SnHgAs₂ (I4̄2d) was studied in PBE, where its magnetic moment equals 0.00 μ_B/atom.

Within r2SCAN+rVV10, La2Pt3Pb2Bi2 (I-4m2) is found to have a magnetic moment of 0.00 μ_B/atom.

Within PBE, CsErCdTe3 (Cmcm) (remark: 4f moments left out) is found to have a magnetic moment of 0.00 μ_B/atom.

Within PBE, Pt₂HoGe₂ (P2₁/c) (remark: 4f moments left out) is found to have a magnetic moment of 0.00 μ_B/atom.

Within r²SCAN, Sn₃InNa (P2/m) is found to have a magnetic moment of 0.00 μ_B/atom.

SnIrZr (P6̄2c) was studied in r²SCAN, where its magnetic moment equals 0.00 μ_B/atom.

Within PBE, Rb4Pb9 (I4mm) is found to have a magnetic moment of 0.00 μ_B/atom.

CdRbP (P4/nmm) was studied in HSEsol, where its magnetic moment equals 0.00 μ_B/atom.